DFT results

Crystal & System & Theory & Remark & Largest depth attained by F along the inward normal from the uppermost host atom (negative above it) [angstrom] & Shortest distance reached between the projectile and any molybdenum atom [angstrom] & Shortest distance reached between the projectile and any sulfur atom [angstrom] & max. recoil KE of any S slab atom [eV] & max. recoil KE of any Mo slab atom [eV] \\
\hline
one-layer-thick 2D MoS$_2$ & one impact of a neutral 5 eV F atom, incident along the normal, aimed at a point 0.1 Å from the highest Mo atom, on a line that passes 1.77 Å from S at the top and 1.80 Å from S at the top, slab at 0 K & r2SCAN molecular dynamics & one trajectory, not a mean & -0.28 & 1.91 & 1.41 & 2.15 & 0.36 \\